We ran PBE on Y2PN (space group No. 123) and found that its volume is 19.0 Å³ per atom. When CaF2-type CoSi2 (+1.5% biaxial strain in the (001) plane, other dimensions held) is calculated with PBEsol (remark: without LO-TO splitting), the top optical phonon is 332 cm⁻¹.